Computed values

MgBr2·H2O (Pnma) | r2SCAN+rVV10 | cell volume per atom: 17.2 Å³/atom